Calculated properties

When Ga3InP4 [Cm] is calculated with PBE0@PBE, the calculated energy gap is 2.7 eV.
When the In_Sn defect in Ge3Si2Sn [I-4m2] (1 of 5 replaced) is calculated with PET-OMat-S (machine-learned potential), the substitution energy is 0.2 eV.